DFT results

1. a-InGaZnO (In:Ga:Zn = 1:2:1) with one O atom replaced by F, O site, first coordination shell in the undefected structure: 2 Ga (1.84, 1.87 Å) + 1 Zn (2.33 Å): HISS (remark: a learned potential made the glass; not checked against measurements; one site in one model) reaction energy of filling the O vacancy (negative if favourable) (from ½F2, charge 0 when empty and +1 when filled, Fermi level at the conduction band minimum) -4.46 eV, reaction energy of filling the O vacancy (negative if favourable) (from ½F2, charge +2 when empty and +1 when filled, Fermi level at the conduction band minimum) -5.39 eV
2. oxidative addition reaction IrH(CO)3 + H2O → IrH2(OH)(CO)3 in the gas phase: CCSD(T)//ωB97X-D3(BJ) (remark: the same calculation in ωB97M-V missed its lab check on activation energies; its basis overbinds saddles with such heavy atoms, so the barrier is probably too low) activation enthalpy at 298 K (from separated reactants, singlet path) 134.6 kJ/mol
3. gas-phase cleavage of RuH2(PF3)4⁺ into RuH2(PF3)3 and PF3 with charge retention on PF3: ωB97M-V//ωB97X-D3(BJ) (remark: not checked against measurements) dissociation energy at 0 K 4.26 eV
4. B in place of one Si atom 0.4 Å below the Sc-terminated ScSi(010) surface, axes c < a < b: RPBE on rescaled rev-vdW-DF2 geometries (remark: the same calculation in rev-vdW-DF2 missed its lab check on pure metals; run without spin, though it may be magnetic) substitution energy (B taken from gaseous BH3 minus 3/2 H2, Si returned to solid Si) 0.12 eV
5. α-Al2O3, rhodium replacing aluminum (Rh_Al), charge-state-specific ground-state geometry: DD-r²SCAN (remark: the supercell may bias an open shell's anisotropy; not checked against measurements) lowest principal value of the elastic dipole (positive if it expands the crystal) (charge +1, Fermi level at the valence band top) 6.3 eV, middle principal value of the elastic dipole (positive if it expands the crystal) (charge +1, Fermi level at the valence band top) 6.3 eV, highest principal value of the elastic dipole (positive if it expands the crystal) (charge +1, Fermi level at the valence band top) 13.7 eV
6. amorphous indium-zinc oxide (1:5 In:Zn), Zn atom (bonded to 4 O; 2.34 Å from the defect) at interstitial H (charge +1; as a hydroxyl; nearest metals Zn at 2.3 Å, Zn at 2.4 Å, Zn at 2.4 Å, Zn at 2.5 Å and Zn at 2.9 Å): r2SCAN meta-GGA (remark: not checked against measurements; a learned potential made the glass; includes a lasting rearrangement of the glass; without the cell's charged background, about 0.2 eV higher per unit of positive charge; with the core hole its sign may differ) initial-state Zn 1s binding-energy shift (relative to its element's mean in the defect-free film) -0.13 eV, initial-state Zn 1s binding-energy shift (relative to the same atom without the defect) 0.12 eV
7. surface dissociation step CH3CH(CH3)CH3* + * → CH3C(CH3)CH3* + H* on Hf/N-terminated HfN(100): harmonic transition-state theory on rev-vdW-DF2 (remark: this method missed its lab check on barriers; the program warned about an electronic state) log10 of the forward rate constant in s⁻¹ (200 °C) -1.8, log10 of the forward rate constant in s⁻¹ (300 °C) 0.7, log10 of the forward rate constant in s⁻¹ (400 °C) 2.4, log10 of the backward rate constant in s⁻¹ (300 °C, per site at unit coverages) -1.3, log10 of the reaction probability per collision from the gas (300 °C) -11.5
8. Mo [Im-3m], freestanding (100) thin film (t = 1.1 nm), 7 atomic layers thick, [001] transport at 300 K, states projected onto atom-centered spheres: r2SCAN meta-GGA (remark: magnetic here, unlike the bulk, perhaps spuriously; functionals differ widely on its moments) share of the ballistic conductance (layer 1 from the top) 27.0 %, share of the ballistic conductance (layer 2 from the top) 6.8 %, share of the ballistic conductance (layer 3 from the top) 12.9 %, share of the ballistic conductance (layer 4 from the top) 6.7 %
9. amorphous-phase Ga2O3, Ga atom (with a share of the trapped electrons; neighbours O at 1.85, 1.93 and 1.99 Å; nearest metal Ga at 2.47 Å; 1.46 Å from the defect) at an O vacancy holding one H (charge -1; as H on metal; the missing O was bonded to 4 Ga; nearest metals Ga at 1.2 Å, Ga at 1.5 Å, Ga at 3.2 Å, Ga at 3.4 Å and Ga at 3.4 Å): LAK on r²SCAN geometries (remark: such values missed their lab check; a learned potential made the glass; metals trap two of the electrons, and in HSE06 such forms are almost never as stable as charge +1) quadrupole coupling C_Q of ⁷¹Ga 25.9 MHz, field-gradient asymmetry η 0.48
10. InGaZnO4 [P2/m], W on In's site next to a vacancy of Zn, Ga and Zn ordered in rows, charge +2, spin 1/2, on the In site with 6 O at a mean 2.19 Å, about C1 symmetry, nucleus: Ga with 4 O at 1.85 to 1.88 Å, 2.54 Å from the atom with the most spin: PBEsol on HSE06 geometries (remark: not fully relaxed; the isotropic part lacks core polarization) isotropic ⁶⁹Ga hyperfine coupling a -35.9 MHz, axial ⁶⁹Ga hyperfine coupling b (A∥ = a + 2b) 0.52 MHz
11. zinc blende AlAs [F-43m], hydrogen interstitial defect (H_i), charge -1, C2v symmetry, local vibrational mode: the highest of 4: r2SCAN meta-GGA (remark: the cell may be too small) harmonic wavenumber 1129 cm-1, harmonic wavenumber (64-site cell, one k-point) 1135 cm-1, harmonic wavenumber (D in place of the defect's H) 801 cm-1
12. LuRu [Pm-3m], orientation-averaged, single crystal, diffuse surface scattering (p = 0): r²SCAN + SOC + a Boltzmann size-effect model (remark: not checked against measurements; its bulk resistivity comes from a calculation that missed its lab check) square-wire resistivity at 295 K (5 nm wide) 22.8 μΩ cm, square-wire resistivity at 295 K (10 nm wide) 15.1 μΩ cm, square-wire resistivity at 295 K (20 nm wide) 11.2 μΩ cm, square-wire resistivity at 295 K (50 nm wide) 8.95 μΩ cm